{"formula": "clean (110) surface of tungsten", "case": "reaction Mo(MeCp)(CO)2(NO) → O* + C8H7MoNO2* (Mo(MeCp)(CO)2(NO) = dicarbonyl(methylcyclopentadienyl)(nitrosyl)molybdenum) at a full inhibitor layer of butanethiol (bound by BuSH → C4H9S* + ½ H2; 6.1 per nm²), less one molecule per cell,, 1.48 nm² supercell", "xc": "optB88-vdW//r2SCAN+rVV10", "remark": "not checked against measurements; from a constrained structure, not a true saddle; the inhibitors move aside, over an unknown barrier; the reference layer relaxed to a lower form; the top may be a constrained point on the way into the layer", "transition-state energy (relative to the separated reactants) [eV]": 1.18}
{"formula": "bare TiN(100)", "case": "reaction [C4H4N]* + Mo(CO)6 → [C4H4N]Mo(CO)5* + CO at a full inhibitor layer of pyrrole (bound by pyrrole → C4H4N* + ½ H2; 3.9 per nm²), 1.78 nm² cell", "xc": "rev-vdW-DF2//r2SCAN+rVV10", "remark": "not checked against measurements; an unconfirmed saddle", "transition-state energy (relative to the separated reactants) [eV]": 0.89, "activation barrier (from the adsorbed state) [eV]": 1.22}
{"formula": "bare Cu(100)", "case": "reaction Ru(EtCp)2 → C14H17Ru* + H* (by C-H scission; Ru(EtCp)2 = bis(ethylcyclopentadienyl)ruthenium) at a full inhibitor layer of aniline (bound by aniline → C6H6N* + ½ H2; 3.9 per nm²), 1.01 nm² cell", "xc": "optB88-vdW//r2SCAN+rVV10", "remark": "not checked against measurements", "transition-state energy (relative to the separated reactants) [eV]": 1.88, "shift of the transition-state energy by the inhibitor (inhibited less uninhibited surface, each at its best site) [eV]": 1.76, "reaction energy (from the separated reactants to the adsorbed products) [eV]": 1.51}
{"formula": "amorphous SiO2 surface with an OH density of 4.1 nm⁻²", "case": "reaction [C7H5O2]* + Ru(tmm)(CO)3 → [C7H5O2]Ru(tmm)(CO)2* + CO (Ru(tmm)(CO)3 = tricarbonyl(trimethylenemethane)ruthenium) at a full inhibitor layer of benzoic acid (bound by PhCOOH + OH* → C7H5O2* + H2O; 3.4 per nm²), less one molecule per cell,, 1.45 nm² supercell", "xc": "rev-vdW-DF2//r2SCAN+rVV10", "remark": "not checked against measurements; an unconfirmed saddle; one patch of a glass that a learned potential made; the slab has a lower form", "transition-state energy (relative to the separated reactants) [eV]": 1.04, "activation barrier (from the adsorbed state) [eV]": 1.80}
{"formula": "clean (0001) surface of ruthenium", "case": "reaction Ru(EtCp)2 → C14H17Ru* + H* (by C-H scission; Ru(EtCp)2 = bis(ethylcyclopentadienyl)ruthenium) at a full inhibitor layer of phenol (bound by phenol → C6H5O* + ½ H2; 2.5 per nm²), less one molecule per cell,, 1.57 nm² supercell", "xc": "optB88-vdW//r2SCAN+rVV10", "remark": "not checked against measurements; an unconfirmed saddle", "transition-state energy (relative to the separated reactants) [eV]": -0.17, "activation barrier (from the adsorbed state) [eV]": 0.97, "shift of the transition-state energy by the inhibitor (inhibited less uninhibited surface, each at its best site) [eV]": 1.50}
{"formula": "bare Mo(110)", "case": "reaction Si(OH)(OtBu)3 → Si(OH)(OtBu)2* + OtBu* (Si(OH)(OtBu)3 = tris(tert-butoxy)(hydroxy)silane) at a full inhibitor layer of (dimethylamino)trimethylsilane (bound by SiMe3(NMe2) → SiC5H14N* + ½ H2; 2.0 per nm²), 1.54 nm² cell", "xc": "optB88-vdW//r2SCAN+rVV10", "remark": "not checked against measurements; a higher saddle may lie on the way; from a constrained structure, not a true saddle; the inhibitors move aside, over an unknown barrier", "transition-state energy (relative to the separated reactants) [eV]": 2.68, "activation barrier (from the adsorbed state) [eV]": 3.67, "shift of the transition-state energy by the inhibitor (inhibited less uninhibited surface, each at its best site) [eV]": 4.19}
{"formula": "amorphous HfO2 with 6.7 OH per nm²", "case": "reaction O-H* + Hf(NMe2)4 → O-Hf(NMe2)3* + HNMe2 (Hf(NMe2)4 = tetrakis(dimethylamido)hafnium) at a full inhibitor layer of HCOOH (bound by HCOOH + OH* → CHO2* + H2O; 6.7 per nm²), less one molecule per cell,, 1.19 nm² cell", "xc": "optB88-vdW//r2SCAN+rVV10", "remark": "not checked against measurements; a lower path may exist; an unconfirmed saddle; one patch of a glass that a learned potential made; other bonds change too; the inhibitors move aside, over an unknown barrier", "transition-state energy (relative to the separated reactants) [eV]": -1.12, "activation barrier (from the adsorbed state) [eV]": 0.29}
{"formula": "wurtzite CoO(0001) with 5.7 bridging OH per nm² (a model of cobalt's native oxide)", "case": "reaction O-H* + Hf(NMe2)4 → O-Hf(NMe2)3* + HNMe2 (Hf(NMe2)4 = tetrakis(dimethylamido)hafnium) at a full inhibitor layer of bis(dimethylamino)dimethylsilane (bound by SiMe2(NMe2)2 + H* → SiC4H12N* + C2H7N; 2.8 per nm²), less one molecule per cell,, 1.40 nm² cell", "xc": "r2SCAN+rVV10", "remark": "not checked against measurements; from a constrained structure, not a true saddle", "transition-state energy (relative to the separated reactants) [eV]": -0.47, "activation barrier (from the adsorbed state) [eV]": 0.35}
{"formula": "amorphous Si3N4 with 4.3 NH2 and 4.3 NH per nm²", "case": "reaction N-H* + Hf(NMe2)4 → N-Hf(NMe2)3* + HNMe2 (Hf(NMe2)4 = tetrakis(dimethylamido)hafnium) at a full inhibitor layer of octylphosphonic acid (bound by OctPO3H2 + NH2* → PC8H18O3* + NH3; 4.3 per nm²), less one molecule per cell,, 1.16 nm² cell", "xc": "optB88-vdW//r2SCAN+rVV10", "remark": "not checked against measurements; from a constrained structure, not a true saddle; its edge-sharing tetrahedra may be unusually reactive; one patch of a glass that a learned potential made; the reference layer relaxed to a lower form; the slab has a lower form", "transition-state energy (relative to the separated reactants) [eV]": 4.62, "activation barrier (from the adsorbed state) [eV]": 5.55, "shift of the transition-state energy by the inhibitor (inhibited less uninhibited surface, each at its best site) [eV]": 5.56}
{"formula": "clean (0001) surface of cobalt", "case": "reaction Ru(tmm)(CO)3 → Ru(tmm)(CO)2* + CO* (Ru(tmm)(CO)3 = tricarbonyl(trimethylenemethane)ruthenium) at a full inhibitor layer of butanal (bound by butanal → C4H7O* + ½ H2; 6.1 per nm²), 1.47 nm² supercell", "xc": "r2SCAN+rVV10", "remark": "not checked against measurements; from a constrained structure, not a true saddle; the inhibitors move aside, over an unknown barrier", "transition-state energy (relative to the separated reactants) [eV]": 6.13, "activation barrier (from the adsorbed state) [eV]": 6.50, "shift of the transition-state energy by the inhibitor (inhibited less uninhibited surface, each at its best site) [eV]": 8.81}
{"formula": "Cu2O(100) slab with 5.6 bridge-bonded OH per nm² (native Cu oxide model)", "case": "reaction Ru(EtCp)2 → C14H17Ru* + H* (by C-H scission, and then H2O leaves to the gas; Ru(EtCp)2 = bis(ethylcyclopentadienyl)ruthenium) at a full inhibitor layer of 3-hexyne (bound by hexyne + H* → C6H11*; 2.8 per nm²), 1.43 nm² supercell", "xc": "HSE06-D3(BJ)//r2SCAN+rVV10", "remark": "not checked against measurements; from a constrained structure, not a true saddle; the highest top is that of the by-product's leaving", "transition-state energy (relative to the separated reactants) [eV]": 1.98, "activation barrier (from the adsorbed state) [eV]": 2.73, "energy of an earlier top, at which the bonds change (relative to the separated reactants) [eV]": 1.52}
{"formula": "amorphous MoO3 with 4.1 OH per nm² (a model of molybdenum's native oxide), carrying the product of Ru(cymene)(chd) → Ru(cymene)* + chd", "case": "reaction Ru(cymene)* + H2 → RuH(cymene)* + H* (with that H on an atom that held the fragment), 1.46 nm² supercell", "xc": "r2SCAN+rVV10", "remark": "not checked against measurements; a lower path may exist; from a constrained structure, not a true saddle; one patch of a glass that a learned potential made; the precursor's own reaction is doubtful", "transition-state energy (relative to the separated reactants) [eV]": 0.15}
{"formula": "bare NiSi(010), in the setting Pnma, whose b is the shortest axis", "case": "reaction Hf(NMe2)4 → C8H23HfN4* + H* (by C-H scission; Hf(NMe2)4 = tetrakis(dimethylamido)hafnium) at a full inhibitor layer of butanethiol (bound by BuSH → C4H9S* + H*; 4.4 per nm²), 1.13 nm² cell", "xc": "rev-vdW-DF2//r2SCAN+rVV10", "remark": "not checked against measurements; the slab has a lower form", "transition-state energy (relative to the separated reactants) [eV]": 2.04, "shift of the transition-state energy by the inhibitor (inhibited less uninhibited surface, each at its best site) [eV]": 3.77}
{"formula": "bare W2N(001) (tetragonal, β-Mo2N-type)", "case": "reaction Ru(EtCp)2 → C14H17Ru* + H* (by C-H scission, on the surface's metal atoms; Ru(EtCp)2 = bis(ethylcyclopentadienyl)ruthenium), 1.46 nm² supercell", "xc": "optB88-vdW//r2SCAN+rVV10", "remark": "r2SCAN+rVV10 missed its lab check on barriers; crowded by its periodic images; its electronic state is in doubt; the slab has a lower form", "transition-state energy (relative to the separated reactants) [eV]": -3.41}